Computed values

SrPbSn2O6 (R3, No. 146), uniaxially strained by +0.8% along [0001] by PBEsol+D3(BJ) → volume 14.7 Å³/atom